We ran WC on LiSbS2 [P4/mmm] (at 4 GPa) (remark: doubtful: it includes the strain energy of another functional's geometry) and found that its relative enthalpy ΔH vs. the Pmmm polymorph is -290.6 meV per atom.